| compound | symmetry | system | theory | remark | result |
|---|---|---|---|---|---|
| polar orthorhombic (Pca21) Hf0.5Zr0.5O2 with Sr on 3.12% of the cation sites and Ta on 6.25% of the cation sites | - | stress-free, one quasi-random Zr15Hf14Ta2SrO64 cell, single domain, axis 1 the long one and 3 along the polarization as counted from fluorite | HSE | not checked against measurements | piezoelectric modulus d33 -1.6 pm/V; piezoelectric modulus d31 -5.1 pm/V; piezoelectric modulus d32 -1.9 pm/V; piezoelectric modulus d15 -3.6 pm/V; piezoelectric modulus d24 7.3 pm/V; d33,f (clamped film, along c) -3.49 pm/V |
| MoSi2 | I4/mmm | F at a vacancy trap on the Si sublattice, F coordination: 1 Mo + 4 Si, incl. E_f of the Si vacancy, μ_F from F2(g), μ_Si from elemental Si | RPBE on rescaled r²SCAN geometries | not checked against measurements; vacancy energies converge slowly with the cell's size in this crystal | heat of solution without zero-point correction 0.85 eV; solution energy E_sol with r²SCAN ZPE 0.87 eV |
| beta-Ga2O3 | C2/m | N on O's site next to S on O's site, in its lowest form at each charge | HSE | not checked against measurements | formation energy change ΔE_form at the VBM for defect charge +1 and a -1.5% hydrostatic change in cell volume 212 meV; formation energy change ΔE_form at the VBM for defect charge +1 and a +1.5% hydrostatic change in cell volume -209 meV; formation enthalpy change of the defect in charge state +1 with -2% equibiaxial strain in the (001) plane, Fermi energy at the valence-band edge 634 meV; formation enthalpy change of the defect in charge state +1 with +2% equibiaxial strain in the (001) plane, Fermi energy at the valence-band edge -548 meV; ΔE_f (q = +1, E_F = E_VBM) at -1% strain under uniaxial stress along [100] 110 meV; ΔE_f (q = +1, E_F = E_VBM) at +1% strain under uniaxial stress along [100] -105 meV |
| Si2N2O | Cmc21 | C_N–H_i complex, charge-state-specific ground-state geometry | DD-r²SCAN | not checked against measurements | lowest principal elastic dipole moment at charge 0 (positive sign: defect expands the lattice) -0.1 eV; middle principal value of the elastic dipole tensor P_ij at q = 0 (positive = expands the crystal) 2.5 eV; elastic dipole tensor, max. principal value (q = 0, > 0 for expansion) 4.4 eV |
| hydroxylated α-cristobalite SiO2(101) (single silanols, 4.9 OH/nm²) | - | reaction O-SiH2I* + H2O2 → O-SiHI(OH)* + H2O (oxidant's insertion; following O-H* + SiH2I2 → O-SiH2I* + HI; the grafted Si is bonded to one O of the surface), in-plane supercell area of 1.63 nm² | transition-state theory on rev-vdW-DF2//r²SCAN+rVV10 | not checked against measurements; a lower path may exist; other bonds change too | base-10 logarithm of the forward reaction rate (s⁻¹ per vacant site) for the gaseous reactant at 1 Torr and 100 °C 5.0; base-10 logarithm of the forward reaction rate (s⁻¹ per vacant site) for the gaseous reactant at 1 Torr and 200 °C 4.1; base-10 logarithm of the forward reaction rate (s⁻¹ per vacant site) for the gaseous reactant at 1 Torr and 300 °C 3.5; base-10 logarithm of the forward reaction rate (s⁻¹ per vacant site) for the gaseous reactant at 1 Torr and 400 °C 3.2; log10 of the rate constant (s⁻¹) for reaction from the adsorbed state at 100 °C 7.9; log10 of the rate constant (s⁻¹) for reaction from the adsorbed state at 200 °C 8.7 |
| hydroxylated α-Al2O3(1-102), with 4.1 terminal OH and 4.1 bridging OH per nm² | - | surface Al atom (bonded to 5 O, and to Cl of the adsorbate; 1.6 Å below the adsorbate-free surface's top heavy atom) beside reacted SiH2Cl2 (split into ClH2Si (on O) and Cl (on Al)), coverage 0.82 per nm² | HSE06 ΔSCF on r²SCAN+rVV10 geometries | its lab check passed, but had no case like this; other products may be lower | Al 2p3/2 core-level shift with respect to the substrate line 0.35 eV |
| interstitial O in amorphous In-Ga-Zn oxide (In:Ga:Zn = 2:3:1) | - | at a site where it rests at charge 0 as a peroxide ion, with O bonded to Ga at 2.09 Å, In at 2.26 Å, In at 2.42 Å, and O bonded to In at 2.18 Å, In at 2.28 Å | HSE06 (relaxed in HSE06) | a learned potential made the glass; not checked against measurements, and a related check on crystals missed; one site in one model; includes a lasting rearrangement of the glass; a lower form of another sort isn't counted | effective correlation energy U_eff -0.98 eV |
| cubic Sc2O3 | Ia-3 | Mg_Sc, Wyckoff 24d, CN = 6 (O), d_avg = 2.12 Å | DD-RSH-CAM | this charge state isn't settled | nearest-neighbour Mg–O distance, charge state +3 2.02 Å; off-center distance of the Mg dopant, charge state +3 0.21 Å |
| amorphous In-Ga oxide (In:Ga = 2:1) | - | O atom (bonded to 2 In and 1 Ga; 3.97 Å from the defect) at an O vacancy (charge +2; the missing O was bonded to 4 In; nearest metals In at 2.2 Å, In at 2.3 Å, In at 2.3 Å, In at 2.5 Å and In at 3.6 Å) | LAK on r²SCAN geometries | such values missed their lab check; a learned potential made the glass | electric quadrupole coupling constant C_Q of the O-17 nucleus 4.17 MHz |
| clean (110) facet of RuAl | - | ordered monolayer of the carboxylic acid C11H5F17O2 (R-COOH → RCOO* + ½ H2, R = 1H,1H,2H,2H-perfluorodecyl), 2.28 × 10¹⁴ molecules/cm², 2 per cell | rev-vdW-DF2 | r2SCAN+rVV10's magnetism here may be an artefact | N_gauche in the tails 1 per cell; ⟨N_bonds⟩ (molecule–surface) 2 per molecule; average length of the bonds between the molecule's oxygen and surface aluminum 1.89 Å; average length of the bonds between the molecule's oxygen and surface ruthenium 2.15 Å |
| rutile GeO2(110) fluorinated to 5.6 terminal F and 5.6 bridging F per nm² | - | etch step *GeF2 + *O + HF(g) + HF(g) → *GeF2-F + *O-H + HF(g) (HF splitting its H-F bond over GeF2 and O, with a second HF as the proton's relay), site Ge initially bonded to O at 1.84, 1.84, 1.86, 1.86 Å and F at 1.92, 1.92 Å, 1.07 nm² cell | rev-vdW-DF2//r²SCAN+rVV10 | not checked against measurements; other bonds change too; sensitive to the slab's thickness; the product isn't quite the equation's | E(TS) − E(adsorbed products) 0.10 eV |
| hydrogenated amorphous silicon, with 10% H (modelled as H12Si108) | - | reaction Si-Si + CH3OH → Si-OCH3 + H-Si of one molecule with one Si-Si bond, at one 2.29 Å bond picked as typical, with the attacked Si bonded to 2 H and 2 Si, and the leaving Si to 4 Si at angles of 101°, 103° and 132° to the bond | r²SCAN+rVV10 | barely checked against measurements; a learned potential made the glass; other bonds change too; probably about 0.2 eV too low, to judge by coupled cluster on molecules; the highest of 2 saddles; the attacked bond doesn't fully break; a higher saddle may lie on the way | activation energy relative to the molecule's lowest-energy state next to the bond 1.73 eV |
| (100)-oriented Si slab with a 2×1 reconstruction and every dimer atom singly terminated by F | - | one impact of a neutral 25 eV Xe atom, normal incidence, impact parameter 1.31 Å to Si (2.5 Å below the top) and 0.63 Å to another Si (3.9 Å below the top), slab at 0 K, depths below the host's highest atom, negative above it | r²SCAN molecular dynamics | one trajectory, not a mean | potential energy change at 67.5 fs 2.77 eV; potential energy change at 79.6 fs 5.85 eV; potential energy change at 96.1 fs 10.46 eV; potential energy change at 135.1 fs 16.16 eV; potential energy change at 297.1 fs 17.23 eV; potential energy change at 507.1 fs 14.64 eV |
| aqueous equilibrium [WO3(OH)]⁻ + C3H6O3 ⇌ [WO2(C3H4O3)(OH)(H2O)]⁻ | - | ligand, in any protonation state: L-lactate | r²SCAN-D4/SMD//B3LYP-D4 with 12 explicit outer waters | not checked against measurements, and ωB97M-V/SMD's mean absolute error on binding constants is 2.5 log units | log K at 25 °C 8.5 |
| MgO | Fm-3m | Cr_Mg, charge 0, spin 2, about D4h symmetry, nucleus: Mg with 6 O at 2.05 to 2.11 Å, 4.23 Å from the atom with the most spin, mean of 4 alike | PBEsol on HSE06 geometries | the isotropic part lacks core polarization | isotropic part of the ²⁵Mg hyperfine tensor -0.80 MHz; anisotropic ²⁵Mg hyperfine coupling constant b (A∥ = a + 2b) -0.09 MHz |
| zinc-blende InP | F-43m | P_In–P_In complex, charge -2, atom: P with 3 P at 2.16 to 2.23 Å, part of the defect | PBEsol ΔSCF on r²SCAN geometries | such values missed their lab check, which had only other elements; one k-point can split like atoms by about 0.3 eV | ΔE_B(P 2p) relative to the perfect crystal 0.77 eV |
| β-phase Si3N4 (10-10) surface with areal densities of 4.5 NH2/nm² and 4.5 NH/nm² | - | band of the symmetric N-H stretch of NH2 bonded to Si (2 modes per cell) at the reacting site after the step N-H* + HfCl4 → N-HfCl3* + HCl, in-plane cell area of 1.3 nm² | rev-vdW-DF2 | the product may have lower forms | average interatomic distance in the bonds that stretch 1.020 Å |
| zircon-type ZrSiO4 | - | P_Si, net magnetization 0 μB (q = +1), 1 μB (q = 0) | r²SCAN | one charge is never the lowest (negative U); from an extrapolated curve; such barriers missed their lab check, and real ones can be far lower | classical electron-capture energy barrier from the crossing of the configuration-coordinate curves, initial charge +1 0.02 eV; Marcus-theory energy barrier to electron capture, initial charge +1 0.02 eV |
| hydroxylated monoclinic HfO2(-111) surface (2.3 terminal OH/nm², 2.3 bridging OH/nm²) | - | Hf atom (in C9H23HfN3; bonded to 3 N, and to 2 O of the surface) of the adsorbed product of the step O-Hf(NEtMe)3* + O → O-Hf(NEtMe)2(NMeCHMe)* + OH (earlier: Hf(NEtMe)4 binds at O-H and loses NEtMe as HNEtMe), surface concentration Γ = 0.76 nm⁻² | PBEsol ΔSCF on r²SCAN+rVV10 geometries | not checked against measurements; the product may have lower forms; less sure for a transition metal in a compound | Hf 4f7/2 binding energy shift relative to Hf bonded to 4 N in gas-phase Hf(NEtMe)4 0.18 eV |
| non-crystalline Hf2Si2O5N2 | - | reaction Si-O + HBr → Si-Br + H-O of one molecule with one Si-O bond, at one 1.68 Å bond picked as typical, with the attacked Si bonded to 2 O and 2 N, and the leaving O to 1 Si and 2 Hf at angles of 92° and 127° to the bond, in the product | r²SCAN+rVV10 | a learned potential made the glass; other bonds change too; the molecule falls apart with no barrier; the attacked bond doesn't fully break | distance of the departing oxygen atom from the attacked silicon atom 1.82 Å; distance of the molecule's bromine atom from the attacked silicon atom 2.63 Å; distance between the Br of the molecule and the transferred H 2.59 Å; separation between the departing oxygen and the hydrogen being transferred 0.98 Å |
| amorphous 2:1:3 indium-gallium-zinc oxide | - | O atom (bonded to 1 In and 2 Zn at 1.85 to 2.06 Å), defect-free, melt-quenched sample 6 | r²SCAN with semicore states | such values missed their lab check; a learned potential made the glass | electric quadrupole coupling constant C_Q of the O-17 nucleus 5.09 MHz |
| GaN(0001), with three Cl for every four top Ga atoms | - | top Ga atom (originally bonded to 3 N and 2 Cl) carrying 1 CF3COO (the surface has 1 Cl fewer), 1.05 nm² cell | r²SCAN+rVV10 | the polar slab has an unscreened field | atomic charge of Ga from Bader analysis 1.75 e; total Bader charge on the ligands -0.72 e; displacement of the Ga atom toward the vacuum -0.18 Å; shortest gallium–surface bond length 1.92 Å; number of remaining Ga–surface bonds 3 |
| RuO2 | P42/mnm | P_i, energetically preferred site: P bonded to 3 O, host Ru pushed off lattice sites, P from PH3, H2 released | PBEsol on rescaled r²SCAN geometries | not checked against measurements; run without spin, though r2SCAN would give the crystal moments | heat of solution without zero-point correction 0.32 eV; solution energy E_sol with r²SCAN ZPE 0.20 eV |
| initially bare rutile TiO2(110), after replacing 3.5 O per nm² by S | - | surface area of 1.15 nm² per cell | r²SCAN+rVV10 | sensitive to the slab's thickness | E_vac(modified) − E_vac(unmodified), each relative to the potential deep in the slab 0.39 eV |